{"compound": "La2Ge9", "space_group": "Pmmn", "method": "r2SCAN", "ΔEf [eV per atom]": -0.34}
{"compound": "La3Y2Ge3", "space_group": "P63/mcm", "method": "r2SCAN", "ΔEf [eV per atom]": -0.84}
{"compound": "In5K3Se8", "space_group": "P422", "method": "r2SCAN+rVV10", "ΔEf [eV per atom]": -0.97}
{"compound": "Eu2Pd3Si", "space_group": "R-3m", "method": "r2SCAN", "ΔEf [eV per atom]": -0.79}